Calculated properties

When a Si dangling bond (two Si and one O back bonds) near the interface of Al-doped HfO2/SiO2/Si(001) (0.4 Å into the Si from interface 4, the lower (001) face of Si against SiO2, total charge 0, reaction: Si• + H2 → Si-H + H) is calculated with HISS + transition-state theory with a kT/h prefactor (remark: one path at one site in one model; the released atom ends up bonded, not free; an end point may not be fully relaxed; the path dips below its start; the reactants have a lower arrangement; the same calculation in HSE06 missed its lab check), the order of magnitude, log10(k/s⁻¹), of the forward rate with zero-point vibrational energy correction at 125 °C is 5.3 and the order of magnitude, log10(k/s⁻¹), of the forward rate with zero-point vibrational energy correction at 400 °C is 8.7.
We ran HSE06 + transition-state theory with a kT/h prefactor on an O vacancy near the interface of SiO2 on Si(001) (5.9 Å into the amorphous SiO2 from interface 1, total charge +1, reaction: Si-H-Si → Si-Si + H on a nearby anion) (remark: one path at one site in one model; not checked against measurements) and found that its order of magnitude, log10(k/s⁻¹), of the forward rate with zero-point vibrational energy correction at 125 °C is -13.7, its order of magnitude, log10(k/s⁻¹), of the forward rate with zero-point vibrational energy correction at 400 °C is -2.6, its log10(k_reverse [s⁻¹]) at 125 °C, incl. ZPE is -7.9 and its log10(k_reverse [s⁻¹]) at 400 °C, incl. ZPE is 0.8.
We ran r2SCAN + transition-state theory with a kT/h prefactor on a normal Al-O bond in the near-interface region of Al2O3 on In-terminated InAs(001) (2.4 Å into the amorphous Al2O3 from interface 1, the upper cation-terminated (001) face of InAs against Al2O3, total charge 0, reaction: among the atoms of Al-O + H2, a step that breaks O-Al, O-Al, Al-O, Al-O, Al-O, Al-O and H-H and forms In-H, Al-O, Al-O, O-Al and O-H) (remark: one path at one site in one model; a more direct path may be much lower; HSE06 and r2SCAN have different tops; not checked against measurements) and found that its order of magnitude, log10(k/s⁻¹), of the forward rate with zero-point vibrational energy correction at 125 °C is -0.2, its order of magnitude, log10(k/s⁻¹), of the forward rate with zero-point vibrational energy correction at 400 °C is 5.4, its log10(k_reverse [s⁻¹]) at 125 °C, incl. ZPE is 3.0 and its log10(k_reverse [s⁻¹]) at 400 °C, incl. ZPE is 7.3.
We ran HSE06 + transition-state theory with a kT/h prefactor on a regular Hf-O bond near the interface of monoclinic HfO2(001) on amorphous SiO2 (0.1 Å into the monoclinic HfO2 from interface 2, total charge 0, reaction: among the atoms of Hf-O + H2, a step that breaks Si-O and H-H and forms Si-H, Si-O and O-H) (remark: one path at one site in one model; a more direct path may be much lower; not checked against measurements) and found that its order of magnitude, log10(k/s⁻¹), of the forward rate with zero-point vibrational energy correction at 125 °C is -16.2, its order of magnitude, log10(k/s⁻¹), of the forward rate with zero-point vibrational energy correction at 400 °C is -4.1, its log10(k_reverse [s⁻¹]) at 125 °C, incl. ZPE is 2.9 and its log10(k_reverse [s⁻¹]) at 400 °C, incl. ZPE is 7.2.